Computed values

Within DFT-r2SCAN, TiPdCu [Pnma] is found to have a color coordinate L* of 76, an a* of 0.00, a colour coordinate b* of 1 and a CIELAB chroma C* of 1.
Tl3Pr2TbS6 [C2/m] was studied in r2SCAN+rVV10, where its cell volume per atom equals 27.4 A^3/atom.
Mn3Pd4Ge [I4/mmm] was studied in DFT-r2SCAN, where its mean net atomic charge of Mn from Bader analysis equals 0.83 e, its mean net atomic charge of Pd from Bader analysis equals -0.65 e and its mean net atomic charge of Ge from Bader analysis equals 0.10 e.
Within DFT-r2SCAN, Y5Rh4Ir [P4/mmm] is found to have a bare plasma frequency ωpl of 3.76 eV, a root mean square (RMS) electron velocity on the Fermi surface of 5.02 ×10⁵ m/s, a ρλ of 19.7 ×10⁻¹⁶ Ω m², an ωp,min of 3.48 eV, a largest intraband plasma frequency of 4.26 eV and a best-axis ρλ of 16.3 ×10⁻¹⁶ Ω m².
Sc2RhIr [P4/mmm] was studied in DFT-r2SCAN, where its n(Sc 3d) per atom summed over filled states equals 1.8, its occupied Sc 3d band centre relative to EF equals -2.97 eV, its n(Rh 4d) per atom summed over filled states equals 8.4, its occupied Rh 4d band centre relative to EF equals -2.97 eV, its n(Ir 5d) per atom summed over filled states equals 8.1 and its occupied Ir 5d band centre relative to EF equals -3.27 eV.
VS3O9 [Cc] was studied in r2SCAN+U, where its largest magnetic moment from the spin density integrated over an atomic sphere equals 2.02 μ_B and its E(best non-AM order) − E(best AM order) equals -0.5 meV per magnetic atom.
Within DFT-r2SCAN, CsDy(SeO4)2 [P-3] is found to have a cell volume per atom of 19.2 A^3/atom.
Within DFT-r2SCAN, Hf4C2Te [R-3m] is found to have a color coordinate L* of 69, an a* of 5, a colour coordinate b* of 7 and a CIELAB chroma C* of 9.
Within DFT-r2SCAN, La5PdGe2 [Pbam] is found to have a Vzz at the Pd nucleus of -10.5 ×10²¹ V/m², a ηQ(Pd) of 0.88, an absolute value of the nuclear quadrupole coupling constant of palladium of 167 MHz, a Pd NQR frequency ν_NQR (highest line) of 45.1 MHz, a Vzz at the Ge nucleus of -3.40 ×10²¹ V/m² and a ηQ(Ge) of 0.98.
La3SnTe2 [C2/c] was studied in r2SCAN+rVV10, where its ΔEf equals -1.60 eV/atom.
RbBiTeSe [R3m] was studied in r2SCAN+rVV10 shifted to the HSE06 gap, where its n(0) equals 3.14, its high-frequency relative permittivity equals 9.86, its refractive index at 589 nm equals 4.13, its optical birefringence (λ → ∞) equals 0.341, its birefringence Δn at 589 nm equals 0.981 and its direct optical absorption onset E_onset at 1 μm⁻¹ equals 1.99 eV.
TlGdTe2 [R-3m] was studied in r2SCAN+rVV10 shifted to the HSE06 gap, where its no(589 nm) equals 3.64 and its index of refraction along c at a wavelength of 589 nm equals 3.65.
Within DFT-r2SCAN, Cu3Au-type Sc3In is found to have a real part of the dielectric function at 633 nm of -7.7 and an optical dielectric constant (imaginary part, 633 nm) of 15.
TaNb2O6 [P4_2/mnm] was studied in DFT-r2SCAN, where its stiffness coefficient c11 equals 327 GPa, its stiffness coefficient c12 equals 249 GPa, its stiffness coefficient c13 equals 159 GPa, its stiffness coefficient c33 equals 399 GPa, its stiffness coefficient c44 equals 99.3 GPa and its stiffness coefficient c66 equals 261 GPa.
PrMgSi2 [I4_1/amd] was studied in DFT-r2SCAN, where its ΔEf equals -0.58 eV/atom.
Within r2SCAN+rVV10, C7H9FO3 [P2_12_12_1] is found to have a mean net atomic charge of C from Bader analysis of 0.36 e, a mean net atomic charge of H from Bader analysis of 0.20 e, a mean net atomic charge of O from Bader analysis of -1.19 e and a mean net atomic charge of F from Bader analysis of -0.68 e.
SrS2 (strontium disulfide) [I4/mcm] was studied in DFT-r2SCAN, where its mh* (ab plane) equals 0.40 m_0 and its hole effective mass along the c axis equals 2.5 m_0.
CaRhPd2In4 [R-3m] was studied in DFT-r2SCAN, where its ρλ figure of merit along the worst transport axis equals 28.2 ×10⁻¹⁶ Ω m².
Within DFT-r2SCAN, TiV2C2 [Immm] is found to have a Ti 3d PDOS at EF (states/eV/Ti atom) of 0.39, a V 3d PDOS at EF (states/eV/V atom) of 0.63 and a C 2p PDOS at EF (states/eV/C atom) of 0.044.
RbAgS [P6_3/mmc] was studied in r2SCAN+rVV10, where its mh* (ab plane) equals 0.33 m_0 and its hole effective mass along the c axis equals 8.3 m_0.
Rb3ErY2Se6 [C2/m] was studied in r2SCAN+rVV10 shifted to the HSE06 gap, where its refractive index along c* at a wavelength of 589 nm equals 2.30, its index of refraction for b-polarized light (589 nm) equals 2.43 and its refractive index na at 589 nm equals 2.43.
NH4CsBr2 [I4_1/amd] was studied in DFT-r2SCAN, where its average atomic basin volume of cesium from Bader analysis equals 40.9 Å^3, its average atomic basin volume of nitrogen from Bader analysis equals 16.4 Å^3, its average atomic basin volume of hydrogen from Bader analysis equals 3.6 Å^3 and its average atomic basin volume of bromine from Bader analysis equals 49.0 Å^3.
Within DFT-r2SCAN, La2Ag6Al3 [P-62m] is found to have an absolute value of the nuclear quadrupole coupling constant of aluminum of 2.00 MHz and an Al NQR frequency ν_NQR (highest line) of 0.596 MHz.
Within DFT-r2SCAN, La2CuZrO6 [P2_1/m] is found to have a cell volume per atom of 13.3 A^3/atom.
Within DFT-r2SCAN, Nb4RhPt3 [C2/m] is found to have a rigidity modulus of 116 GPa, a Young's modulus of 302 GPa, a negative ratio of transverse to axial strain of 0.30, a theoretical density of 13.7 g/cc, a B of 247 GPa and a universal anisotropy index A^U of 1.4.
Pd3InSb2 [P2_1/m] was studied in DFT-r2SCAN, where its imaginary part of the interband dielectric function at 0.5 eV equals 78, its imaginary part of the interband dielectric function at 0.75 eV equals 55, its imaginary part of the interband dielectric function at 1 eV equals 40, its imaginary part of the interband dielectric function at 1.25 eV equals 29, its imaginary part of the interband dielectric function at 1.5 eV equals 30 and its imaginary part of the interband dielectric function at 2 eV equals 22.
Within DFT-r2SCAN, SrMg2In [Cmcm] is found to have a Sr 4d PDOS at EF (states/eV/Sr atom) of 0.81, an In 5s PDOS at EF (states/eV/In atom) of 0.020 and an In 5p PDOS at EF (states/eV/In atom) of 0.85.
Within DFT-r2SCAN, KMgP [P4/nmm] is found to have an absolute value of the nuclear quadrupole coupling constant of magnesium of 3.46 MHz, a Mg NQR frequency ν_NQR (highest line) of 1.04 MHz, a Vzz at the P nucleus of 0.33 ×10²¹ V/m² and a ηQ(P) of 0.00.
Within DFT-r2SCAN, Mg3CuGa3Ge2 [P-62m] is found to have a rigidity modulus of 33.7 GPa, a Young's modulus of 87.5 GPa, a negative ratio of transverse to axial strain of 0.30, a theoretical density of 5.21 g/cc, a B of 72.0 GPa and a universal anisotropy index A^U of 0.35.
Within r2SCAN+U, MgFeRhO4 [P4_122] is found to have a linear pressure coefficient of Eg of 0.3 meV/GPa, a calculated hydrostatic deformation potential of the gap (dE_g/dlnV) of -0.06 eV, a calculated direct band gap deformation potential ∂Eg,dir/∂ln V of -0.15 eV, a log-log slope of magnetic moment versus volume of 0.04 and a B of 181 GPa.
Ca4Mn4O11 [P2_1] was studied in r2SCAN+U, where its Mn–O nearest-neighbor distance equals 1.85 Å and its Ca–O nearest-neighbor distance equals 2.30 Å.
Zr4Ta2In3N3 [C2/c] was studied in DFT-r2SCAN, where its n(In 5p) per atom summed over filled states equals 2.2, its occupied In 5p band centre relative to EF equals -3.28 eV, its n(N 2p) per atom summed over filled states equals 4.0 and its occupied N 2p band centre relative to EF equals -6.15 eV.